r2SCAN + SOC predicts that CaPdF₄ (space group I4/mcm, tetragonal) (remark: The undoped crystal's own electrons and holes change the coefficient by 10 μV/K or more up to 10¹⁹ per cm³ at 900 K, and the second set's often at heavier doping and lower temperature too. Those values, of which some even have their sign reversed, hang on the gap, and on giving electrons and holes the same relaxation time. r2SCAN usually makes a gap too narrow. HSE06 gives these bands a gap of 3.42 eV; The holes are so heavy that they may hop rather than move in bands, which the calculation assumes) has a undoped Seebeck coefficient (a, 900 K) of -788 μV/K and a undoped Seebeck coefficient (c, 900 K) of -795 μV/K.
r2SCAN meta-GGA gives orthorhombic NaBF₄ an isochoric specific heat at 298 K of 0.973 J/(g K).
r2SCAN+U predicts that MnInGaO₄ (space group Imma, orthorhombic) (evaluated at temperature T = 300 K) has a lattice thermal conductivity within one 100 nm grain (a) of 7.6 W/(m K), a lattice thermal conductivity within one 100 nm grain (b) of 8.8 W/(m K) and a lattice thermal conductivity within one 100 nm grain (c) of 7.5 W/(m K).
HSE06 + SOC predicts that Sc₂OSe₂ (space group C2/m, monoclinic) has a undoped carriers of each sign (900 K) of 7.8e+14 per cm³.